HSEsol run on MgZrRuRh (F-43m) finished: calculated band gap = 0.00 eV
HSE03 run on tetragonal LaRuRhP2 (I-4m2, no. 119) finished: density of states within about 0.2 eV of the Fermi level = 0.287 states/eV per atom
rVV10 run on CdGa2GeO6 (P-3m1) finished: bulk modulus = 87 GPa
GGA-PBEsol run on monoclinic Sc2InAl2N5 (C2/m, no. 12) finished: bulk modulus = 209 GPa